Computed values

| Compound | Space group | Case | Method | Remark | Result |
|---|---|---|---|---|---|
| SbNS2F6 | C2/m | - | PBEsol+D3(BJ) | - | theoretical band gap 2.32 eV |
| NdNi4Cd | No. 216 | - | DFT (PBEsol) | - | magnetic moment 0.38 μB per atom |
| ordered InSe0.5S0.5 | No. 10 | - | MGGAC | - | electron effective mass 0.42 electron masses |
| TiMoC2 | No. 160 | - | DFT (LDA) | - | density of states within about 0.2 eV of the Fermi level 0.059 states/eV per atom |
| Ca4NPTe | No. 63 | - | DFT (PBEsol) | - | volume 23.5 Å³ per atom |
| TiRhPtAl | No. 119 | - | hybrid DFT (HSE06) | - | theoretical band gap 0.00 eV |
| ordered AlSe0.25S0.75 | No. 8 | - | HSE06+D3(BJ) | - | theoretical smallest direct gap 1.860 eV; hole mass (harmonic mean over directions) 0.526 m_e; shear modulus (Hill average) 22.82 GPa; Young's modulus (Hill average) 57.25 GPa; Poisson's ratio (Hill average) 0.254 |
| MnPd2Pb | Fm-3m | +1.2% biaxial strain in the (001) plane | r2SCAN+SOC | - | theoretical band gap 0.00 eV |
| K2NaLiSe2 | No. 115 | - | GW (G0W0 from r2SCAN) | - | theoretical band gap 4.20 eV |
| TiTaNbIr | No. 216 | (001) in-plane biaxial strain of -1% | DFT (r2SCAN) | - | lowest optical phonon at the zone centre (negative if imaginary) 155.5 cm⁻¹ |
| Cu7Si | No. 225 | - | vdW-DF3-opt1 | - | formation energy -0.04 eV per atom |
| Rb2KPdCl6 | No. 87 | - | PBEsol+DMFT | - | largest lasting moment of a d shell in the paramagnet 0.655 μB; largest instantaneous moment of a d shell 1.138 μB |
| CsRb2KS2 | No. 115 | +3.6% axial strain along [100] at fixed cross-section | DFT (LDA) | - | theoretical smallest direct gap 1.706 eV |
| Sr2PtH4 | No. 139 | - | DFT (r2SCAN) | - | lattice constant a 3.829 Å; lattice constant c 14.00 Å; density 6.055 g/cm³; mean distance to the nearest neighbour 2.091 Å |
| BaRu2SiP | No. 107 | - | hybrid DFT (HSE06) | doubtful: it includes the strain energy of another functional's geometry | formation energy -0.92 eV per atom |
| HfZrN2O | I4mm | +1.5% uniaxial strain along [110] | DFT (PBEsol) | - | theoretical band gap 1.58 eV |
| AlSiCN | No. 156 | (11-20) in-plane biaxial strain of +1.5% | DFT (PBEsol) | - | volume 10.7 Å³ per atom |
| ZnIr2Sn2 | P-3m1 | - | hybrid DFT (HSE06) | - | density of states within about 0.2 eV of the Fermi level 0.289 states/eV per atom; shear modulus (Hill average) 60.21 GPa; Young's modulus (Hill average) 160.8 GPa; elastic constant C11 222.4 GPa; elastic constant C12 124.3 GPa; elastic constant C13 120.6 GPa |
| RhPt | Pmmn | - | DFT (r2SCAN) | - | density of states within about 0.2 eV of the Fermi level 1.610 states/eV per atom; mean Fermi velocity 3.365 10⁵ m/s; Drude plasma energy (mean over directions) 7.369 eV; resistivity times mean free path, ρλ (mean over directions) 4.243 10⁻¹⁶ Ω m²; energy relative to the P4/mmm structure -2.76 meV/atom |
| LaRh2B2O | I4/mmm | +1.5% shear strain between [110] and [001] | DFT (PBEsol) | - | density of states within about 0.2 eV of the Fermi level 0.358 states/eV per atom; energy relative to the unstrained cell 0.817 meV/atom; shear stress 1.399 GPa |
| Al2Sn2Se3S | No. 42 | -4.5% axial strain along [010] at fixed cross-section | PET-OMat-S (machine-learned potential) | - | lowest optical phonon at the zone centre (negative if imaginary) 45.94 cm⁻¹ |
| In3AlAs2Sb2 | No. 25 | - | GAM | - | bulk modulus 38 GPa |
| Re2N | P63/mmc | - | HSEsol | - | density of states within about 0.2 eV of the Fermi level 0.246 states/eV per atom |
| Cs2RbKF4 | No. 10 | - | hybrid DFT (HSE06) | - | lowest optical phonon at the zone centre (negative if imaginary) 45.16 cm⁻¹ |